Calculated properties

| Crystal | System | Functional | Remark | Highest harmonic wavenumber of the defect's atoms, with the host held [cm-1] | Bader charge of that Cl [e] |
|---|---|---|---|---|---|
| Cl on O's site in amorphous InGaZnO4 | charge +1, as a chloride ion, with Cl bonded to Ga at 2.33 Å, Zn at 2.41 Å, In at 2.63 Å | r2SCAN meta-GGA | a learned potential made the glass | 277 | -0.66 |